When tetragonal NdCoSi3 (space group I4mm) is calculated with r2SCAN meta-GGA, the mean interband ε2 from 800 to 2500 nm is 31.
When tetragonal HfPt5Ge (space group P4/mmm) is calculated with r2SCAN meta-GGA, the mean interband ε2 from 800 to 2500 nm is 15.
When tetragonal La4RhAg3 (space group P4/mmm) is calculated with r2SCAN meta-GGA, the mean interband ε2 from 800 to 2500 nm is 30.
When tetragonal Sc2IrAl8 (space group P4/mmm) is calculated with r2SCAN meta-GGA, the mean interband ε2 from 800 to 2500 nm is 29.